r2SCAN+rVV10 run on orthorhombic F2OSi in Pnna finished: electron effective mass = 0.64 electron masses
DFT-r2SCAN run on tetragonal Cu4Ga3La2Zn in P-4m2 finished: electrons per atom (filled shells, La 5d) = 2.3, band centre from the Fermi level (filled shells, La 5d) = -2.28 eV, electrons per atom (filled shells, La 4f) = 0.2, band centre from the Fermi level (filled shells, La 4f) = -1.72 eV, electrons per atom (filled shells, Cu 3d) = 9.7, band centre from the Fermi level (filled shells, Cu 3d) = -3.19 eV
DFT-r2SCAN run on hexagonal BGa2Hf6 in P-62m finished: resistivity times mean free path along worst axis = 41.7 ×10⁻¹⁶ Ω m²
r2SCAN+rVV10 run on Tl2BeBr4 in P21/m finished: electron mass (along b) = 0.41 m_e, electron mass (at 12° from [10−1]) = 0.45 m_e, electron mass (at 7° from [101]) = 0.62 m_e
DFT-r2SCAN run on monoclinic F7IrY in P21/c finished: magnetic moment = 0.0 μB per atom
DFT-r2SCAN run on hexagonal Rh6ScSn4 in P-6m2 finished: computed band gap with spin-orbit coupling = 0.00 eV
r2SCAN+rVV10 run on VTe2 in C2/m finished: elastic constant (C46) = -12.7 GPa
r2SCAN shifted to the HSE06 gap run on cubic AlO6RuSr2 in Fm-3m finished: refractive index at long wavelengths = 2.37, electronic permittivity = 5.63, refractive index at 589 nm = 2.67, onset of direct absorption at 1 per μm = 2.64 eV, computed onset above band gap = 0.78 eV, onset of direct absorption at 10 per μm = 2.76 eV